First-principles data

Formula  Space group  Theory  Remark  Result
orthorhombic PtSi(011)/tetragonal BaAl2Te4(100) Schottky contact  -  r²SCAN+rVV10 with HSE06 band edges  this method failed a lab check: a barrier's change between two metals on one substrate  electron barrier 0.579 eV; hole barrier 1.43 eV
AgMg(110) on an Al-terminated 211 MAX-structured Nb2AlC(0001) substrate  -  r²SCAN+rVV10  -  work of separation 2.33 J/m²; work of adhesion (at most twice the metal's surface energy) 2.18 J/m²; contact angle 0 degrees; spacing 2.28 Å
tetragonal CaMoO4(001)/orthorhombic Ca3VN3(100) heterojunction  -  r²SCAN+rVV10 with HSE06 band edges  -  valence offset (film less substrate) -4.01 eV; conduction offset (film less substrate) -1.09 eV
P6/mmm BaAg5(0001) on Fm-3m TiN(100), fit 2  -  r²SCAN+rVV10  -  work of separation 1.20 J/m²; shortest distance across 2.40 Å; contact potential 1.26 eV
monolayer GaSe on Td-WTe2  -  r²SCAN+rVV10 with HSE06 band edges  this method failed a lab check: a barrier's change between two contacts, against spectra  electron barrier 1.11 eV; hole barrier 1.88 eV
orthorhombic Gd3GaO6(110)/orthorhombic MgSiN2(010) heterojunction  -  r²SCAN+rVV10 with HSE06 band edges  4f levels left out  valence offset (film less substrate) -0.774 eV; conduction offset (film less substrate) -1.04 eV
hexagonal InGaO3(10-12)/rhombohedral RbSmO2(10-11) heterojunction  -  r²SCAN+rVV10 with HSE06 band edges  4f levels left out  valence offset (film less substrate) -1.25 eV; conduction offset (film less substrate) -2.83 eV
rhombohedral Ni3Se2(10-11)/tetragonal PdS(001) Schottky contact  -  r²SCAN+rVV10 with HSE06 band edges  this method failed a lab check: a barrier's change between two metals on one substrate  electron barrier 0.0635 eV; hole barrier 0.818 eV
full-Heusler Co2MnGe(110) grown on cubic Na2Se(110), coincidence cell 2  -  r²SCAN+rVV10  -  shortest distance across 2.47 Å; interface dipole 2.09 eV
orthorhombic LaRh(010) grown on trigonal CaMg2Bi2(0001)  -  r²SCAN+rVV10  this method failed a lab check: work of separation  work of separation 1.33 J/m²
trigonal BaSb2O6(10-11) grown on rhombohedral Al2O3(01-12)  -  r²SCAN+rVV10  -  work of separation 1.64 J/m²; shortest distance across 1.79 Å; interface dipole 0.00631 eV
face-centered cubic Pt(111) grown on α-Li3N(11-20), coincidence cell 3  -  r²SCAN+rVV10  -  shortest distance across 2.10 Å; interface dipole 2.26 eV
Ir(111) on a rock salt-structured NaCl(110) substrate  -  r²SCAN+rVV10  this method failed a lab check: a work of adhesion's change between two substrates  work of separation 0.630 J/m²; work of adhesion (at most twice the metal's surface energy) 0.630 J/m²; contact angle 142 degrees
delafossite PtCoO2(01-12)/orthorhombic perovskite BaTiO3(010) Schottky contact  -  r²SCAN+rVV10 with HSE06 band edges  this method failed a lab check: a barrier's change between two metals on one substrate  electron barrier 0.442 eV; hole barrier 3.07 eV
monoclinic As2Te3(001)/rhombohedral RbLaO2(10-14) heterojunction  -  r²SCAN+rVV10 with HSE06 band edges  -  valence offset (film less substrate) 1.40 eV; conduction offset (film less substrate) -2.68 eV
monoclinic SrBi2O4(100)/cubic Si(110) heterojunction  -  r²SCAN+rVV10 with HSE06 band edges  -  valence offset (film less substrate) -1.63 eV; conduction offset (film less substrate) 0.787 eV
WTeS/MoTeSe vdW heterojunction  -  HSE06 with r²SCAN's spin-orbit shift  -  computed lower sheet's gap 1.59 eV; computed upper sheet's gap 1.65 eV
Mn3N  P6322  r²SCAN  -  strain at the best simple match to Ni(111) that keeps its symmetry 0.2 %
Mo(110) on a rock salt-structured ZrN(001) substrate  -  r²SCAN+rVV10  -  work of separation 3.27 J/m²; work of adhesion (at most twice the metal's surface energy) 3.27 J/m²; contact angle 91.8 degrees; spacing 2.30 Å
cubic BAs(111)B grown on hexagonal MoTe2(0001)  -  r²SCAN+rVV10  -  work of separation 0.548 J/m²; shortest distance across 3.49 Å
orthorhombic PdSe2(001)/cubic CaS(100) heterojunction  -  r²SCAN+rVV10 with HSE06 band edges  -  valence offset (film less substrate) 0.626 eV
InxAl1−xAs (x = 0.75)/InAs1−xPx (x = 0.3125) interface, pseudomorphic on In0.75Al0.25As(001)  -  HSE06 + SOC  -  electron barrier from the first layer into the second -0.193 eV; hole barrier from the first layer into the second -0.0469 eV; computed first layer's gap 0.851 eV; computed second layer's gap 0.612 eV
In0.3125Al0.625Ga0.0625As0.6875Sb0.3125/In0.375Al0.5625Ga0.0625As interface, pseudomorphic on In0.25Al0.75As(001)  -  HSE06 + SOC  -  electron barrier from the first layer into the second -0.207 eV; hole barrier from the first layer into the second 0.403 eV; computed first layer's gap 1.43 eV; computed second layer's gap 1.63 eV
orthorhombic La2TiO5(100) grown on cubic ScPtSb(110), coincidence cell 2  -  r²SCAN+rVV10  -  work of separation 1.58 J/m²; shortest distance across 1.90 Å; interface dipole -1.59 eV